First-principles data

Formula	System	Method	¹⁴N isotropic hyperfine coupling constant [MHz]	Axial part b of the ¹⁴N hyperfine interaction (A∥ = a_iso + 2b) [MHz]	Quadrupolar coupling constant CQ for nitrogen-14 [MHz]	Quadrupole asymmetry parameter	∫(ρ↑ − ρ↓) dV over the atom's Voronoi cell [electrons]	PAW-sphere s spin population of the atom [electrons]
AlN	defect pair of Ca at the Al position and O at the N position, charge +1, spin 1/2, about C1 symmetry, nucleus: N with 4 Al at 1.86 to 1.90 Å, 2.8 Å from the atom with the most spin	HSE06	3.99	3.50	0.17	0.80	0.061	0.002